Calculated properties

melt-quenched amorphous InGaZnO4 (quench rate 3 K/ps), nearest metal to an H on metal at an O vacancy holding two H (charge 0)
functional: DFT-r2SCAN
remark: such values missed their lab check; a learned potential made the glass
size of the quadrupole coupling C_Q of ⁶⁷Zn (mean over 4 sites where that is Zn): 23.7 MHz
size of the quadrupole coupling C_Q of ⁶⁷Zn (lowest of 4 sites where that is Zn): 14.0 MHz
size of the quadrupole coupling C_Q of ⁶⁷Zn (highest of 4 sites where that is Zn): 40.4 MHz
scatter (1σ) of the size of the quadrupole coupling C_Q of ⁶⁷Zn (over 4 sites where that is Zn): 11.6 MHz